First-principles data

Within r2SCAN+rVV10, Ba4P2O (space group Cmce) is found to have a first-neighbor distance r(Ba–O) of 2.59 angstrom and a first-neighbor distance r(Ba–P) of 3.18 angstrom.